{"compound": "GaScRbF7", "space_group": "Immm", "method": "GGA-PBEsol", "median energy of the optical transitions [eV]": 12.50, "energy relative to the Amm2 order [meV/atom]": -10.96}
{"compound": "In4NPAs2", "space_group": "P3m1", "method": "GFN1-xTB (tight binding)", "lowest optical phonon at the zone centre (negative if imaginary) [cm⁻¹]": 16.86}